First-principles data

- Ti3Fe2Co (space group Cm): PBEsol mean bond length between the Ti site and its 8 nearest neighbours 2.589 Å